Calculated properties

Crystal  Symmetry  System  Theory  Remark  net magnetization [Bohr magnetons per atom]
Ca₂FeO₃Br  P4/nmm, #129  -  rVV10  not the ground state  0.60
Sc₂Co₃In  P6₃/mmc, #194  -  DFT-HSE06  -  0.66
Pd2MnGa  Fm-3m  at 20 GPa  DFT-PBEsol  -  1.00
TiMoCo  P3m1, #156  fixed WMoCo cell  mBEEF  -  0.74
RhSeSO₈  Cm, #8  at a pressure of 4 GPa  r²SCAN+D3(BJ)  -  0.09
GdNbO₄ (gadolinium niobate)  C2/c, #15  -  DD-PBE0  -  1.17
CoNiCu₆  P4/mmm, #123  fixed NiPtCu₆ cell  DFT-r2SCAN  -  0.22
Pt₃Co₂  Cmmm, #65  -  BEEF-vdW  -  1.02